According to DFT-r2SCAN, tetragonal K<sub>3</sub>W<sub>2</sub>Si<sub>2</sub>N<sub>8</sub> [P-4] (remark: the magnetic order is undecided) has a site magnetic moment (max.) of 0.12 μ_B, a magnetization of 0.04 T, an absolute value of the spin polarization at E<sub>F</sub> of 71 % and an energy advantage of parallel spin alignment over the best alternative arrangement of 2 meV per magnetic atom.
At the DFT-r2SCAN level, monoclinic Co<sub>3</sub>SeS<sub>5</sub> [P2<sub>1</sub>] shows a site magnetic moment (max.) of 1.15 μ_B and an energy advantage of parallel spin alignment over the best alternative arrangement of 34 meV per magnetic atom.
Measurements on CrVO4 (Cmcm) find an ordered moment of 2.1 μB (CrVO4 type, for Cr, neutron diffraction). According to r²SCAN+U, chromium(III) vanadate-III has a site magnetic moment (max.) of 2.38 μ_B, a magnetization of 0.00 T and an energy advantage of parallel spin alignment over the best alternative arrangement of -8 meV per magnetic atom.
At the DFT-r2SCAN level, TiMnNi4Cu3Al5 [R3m, rhombohedral] (remark: the magnetic order is undecided) shows a site magnetic moment (max.) of 3.69 μ_B, a magnetization of 0.24 T, an absolute value of the spin polarization at E<sub>F</sub> of 5 % and an energy advantage of parallel spin alignment over the best alternative arrangement of 4 meV per magnetic atom.